LDA run on TiSiGe (Fdd2), Vac(Ge) (q = 0) center, vs. pure elements, 36 atoms/cell (remark: doubtful: it includes the strain energy of another functional's geometry) finished: defect formation energy = 2.53 eV
optB88-vdW run on LiInP2O7 (P21), Vac(O) (q = 0) center (site 2 of 7), vs. pure elements, 44 atoms/cell (remark: doubtful: it includes the strain energy of another functional's geometry) finished: defect formation energy = 4.25 eV
r2SCAN run on Rb2Cd5As4 (Cmcm), Vac(Cd) (q = 0) center (site 2 of 3), vs. pure elements, 44 atoms/cell finished: defect formation energy = 1.47 eV
BLYP run on Mg15Mn (P-6m2), Vac(Mg) (q = 0) center (site 5 of 5), 48-atom supercell, Mg-rich conditions (remark: doubtful: it includes the strain energy of another functional's geometry) finished: defect formation energy = 0.49 eV